Compound, Case, Theory, Remark, Result
clean copper (111) surface, "ordered monolayer of the phosphonic acid C4H11O3P (R-PO(OH)2 → RPO3H* + ½ H2, R = butyl), 5.21 molecules per nm², 2 per cell", r2SCAN+rVV10 on rev-vdW-DF2 geometries, not checked against measurements, "ΔE_rxn per molecule (vs uncoated surface + gas, negative if favourable) -1.86 eV; work function Φ of the uncoated substrate 4.95 eV"
clean alpha-Al2O3 (0001), "ordered monolayer of the thiol C6HF5S (R-SH → RS* + H*, R = pentafluorophenyl, H* on a surface anion), 2.56 molecules per nm², 1 per cell", r2SCAN+rVV10 on rev-vdW-DF2 geometries, not checked against measurements, "ΔE_rxn per molecule (vs uncoated surface + gas, negative if favourable) -2.25 eV"
clean molybdenum (110) surface, "ordered monolayer of the phosphonic acid C6H7O3P (R-PO(OH)2 → RPO3* + H2, R = phenyl), 4.77 molecules per nm², 2 per cell", rev-vdW-DF2, not checked against measurements, "ΔE_rxn per molecule (vs uncoated surface + gas, negative if favourable) -3.26 eV; monolayer formation energy per unit area from the uncoated surface and the gas (negative if favourable) -15.5 eV/nm²; work function Φ of the uncoated substrate 4.84 eV"
clean silver (111) surface, "ordered monolayer of the carboxylic acid C9H18O2 (R-COOH → RCOO* + ½ H2, R = octyl), 5.56 molecules per nm², 2 per cell", BEEF-vdW on rev-vdW-DF2 geometries, not checked against measurements, "ΔE_rxn per molecule (vs uncoated surface + gas, negative if favourable) -0.40 eV; work function Φ of the uncoated substrate 4.65 eV"